Formula; Symmetry; System; Functional; Result
moncheite (PtTe2); -; -; PET-MAD-S 1.6 (machine-learned potential); lowest optical phonon at the zone centre (negative if imaginary) 104.4 cm⁻¹
BaHBrCl; Pm, monoclinic; (001) plane strained biaxially by +0.5%; r2SCAN+D4; "lowest optical phonon at the zone centre (negative if imaginary) 47.20 cm⁻¹; mean electronic relative permittivity 3.002; long-wavelength refractive index (mean over directions) 1.732"
Hf2SSeTe2; P3m1; -; r2SCAN+rVV10; lowest optical phonon at the zone centre (negative if imaginary) 20.08 cm⁻¹
15R-SiC; -; (11-20) plane strained biaxially by -0.8%; DFT (r2SCAN); lowest optical phonon at the zone centre (negative if imaginary) 170.1 cm⁻¹
HfVSi2C4; P3m1; -; DFT (r2SCAN); lowest optical phonon at the zone centre (negative if imaginary) 70.80 cm⁻¹
Li2CdSnTe3Se; Cm; -; DFT (r2SCAN); lowest optical phonon at the zone centre (negative if imaginary) 43.04 cm⁻¹
Ba2RuRhGe2; P-4m2, tetragonal; -; PET-OMat-S (machine-learned potential); lowest optical phonon at the zone centre (negative if imaginary) 86.86 cm⁻¹
CaY2Zn2Au; I4mm, tetragonal; -; MACE-MPA-0 (machine-learned potential); lowest optical phonon at the zone centre (negative if imaginary) 31.09 cm⁻¹
Hf2MoPd; P4/mmm, tetragonal; -; PET-MAD-S 1.6 (machine-learned potential); lowest optical phonon at the zone centre (negative if imaginary) 80.09 cm⁻¹
wurtzite MgSe; -; (10-10)-plane biaxial strain: -4.5%, cell clamped out of plane; PET-OMat-S (machine-learned potential); lowest optical phonon at the zone centre (negative if imaginary) 47.32 cm⁻¹
ScZrSi2Sb2; P4mm, tetragonal; -; DFT (r2SCAN); lowest optical phonon at the zone centre (negative if imaginary) 96.32 cm⁻¹
TiSiO4; Cmmm, orthorhombic; -; rigid-ion Morse (force field); lowest optical phonon at the zone centre (negative if imaginary) 38.71 cm⁻¹